Simulation summary

crystal	space group	case	theory	E_surf [J m-2]
PaTc3B2	P6/mmm	(20-21) surface	r²SCAN	2.25